orthorhombic Fe3Ni4Pt [#47] by GGA-PBEsol → length of lattice vector a 2.556 Å, cell parameter along the b axis 5.042 Å, lattice constant c 7.103 Å
SrCa4O5 [C2/m], (010) surface, 3.4 Å film by SevenNet-0 (machine-learned potential) → specific surface energy 1.00 J/m²
(110) tetragonal Mo4PtTa5 surface [#123], 6.8 Å film by r2SCAN+SOC (remark: doubtful: it includes the strain energy of another functional's geometry) → specific surface energy 2.79 J/m²
tetragonal Hf2MgNi9 [#123], Ti incorporated on the Hf sublattice, 1 in 8 by r²SCAN → density of states within about 0.4 eV of the Fermi energy 0.575 states/eV per atom, spin polarization ratio near the Fermi energy -41.83 %, total spin magnetic moment of the cell 4.971 μ_B, maximum site-projected spin moment 0.527 μ_B
Sr3Cu2Ga7 [C2/m], (100) surface, 9.1 Å film by r²SCAN → density of states within about 0.2 eV of the Fermi energy 0.431 states/eV per atom
Mg4Au3In [R-3m] by HSE → E_form -0.46 eV/atom
TiPd12Sn3 [P4/mmm], neutral Pd-on-Sn antisite (site 2 of 2), 32-atom cell, from the pure elements by r2SCAN+D3(BJ)-ATM (remark: doubtful: it includes the strain energy of another functional's geometry) → formation enthalpy 1.91 eV
BeZnS2 [I-42d] by MS0 → average electron effective mass 0.41 m_e
tetragonal CuGeMn2 [#123] by r²SCAN → length of lattice vector a 3.780 Å, lattice constant c 3.691 Å
monoclinic AlBa2Zn2 [#12] by optB88-vdW → calculated band gap 0.00 eV
(110) tetragonal NbNi surface [#123], 9.6 Å film by HISS+SOC → workfunction 4.03 eV
SrRhO6I [P312], (11-20) surface, 10.4 Å film by BEEF-vdW → ionization potential (IP) 5.82 eV
Cr2TiHf2N5 [R-3m], neutral Cr-on-Ti antisite, 40-atom cell, from the pure elements by GGA-PBEsol → formation enthalpy 2.89 eV
trigonal HfSe2Te2Ti [#156] by vdW-DF3-opt2 → density of states within about 0.4 eV of the Fermi energy 0.421 states/eV per atom
Sc2Hf2Zr [R-3m], (10-11) surface, 8.2 Å film by r²SCAN → mean nearest-neighbor separation 3.053 Å, slab thickness between the outermost nuclei 7.314 Å, minimum nearest-neighbour distance 3.001 Å
PdAuCu3 [C2/c] by GGA-PBEsol → E_form -0.10 eV/atom